Calculated properties

Task: estimate the PET-OMAD-S+D3(BJ) (machine-learned potential) result for InAlN2 [P-4m2, No. 115].
Answer: ΔE relative to Pmn21 0.82 meV atom⁻¹

Task: estimate the WC result for MgZnO2 [P3m1, No. 156] (remark: doubtful: it includes the strain energy of another functional's geometry).
Answer: ΔE relative to Pmn21 -16.27 meV atom⁻¹

Task: estimate the DFT (r2SCAN) result for CdMnTe2 [I-42d, No. 122] (remark: not the ground state; doubtful: it includes the strain energy of another functional's geometry).
Answer: ΔE relative to Pmn21 -6.05 meV atom⁻¹

Q: What does DFT (r2SCAN) give for Ga2NAs [P-4m2, No. 115]?
A: The ΔE relative to Pmn21 is 106.2 meV atom⁻¹.

Q: What does DFT (r2SCAN) give for GaAlN2 [P3m1, No. 156]?
A: The ΔE relative to Pmn21 is 4.91 meV atom⁻¹.

Q: What does DFT (LDA) give for 2H-WTe2 [P63/mmc] (remark: doubtful: it includes the strain energy of another functional's geometry)?
A: The ΔE relative to Pmn21 is 22.07 meV atom⁻¹.

Task: estimate the PBE+rVV10L result for Ag2ZnSnS4 [I-4] (remark: doubtful: it includes the strain energy of another functional's geometry).
Answer: ΔE relative to Pmn21 -11.41 meV atom⁻¹

Q: What does DFT (LDA) give for HGaO2 [P213, No. 198] (remark: doubtful: it includes the strain energy of another functional's geometry)?
A: The ΔE relative to Pmn21 is 76.59 meV atom⁻¹.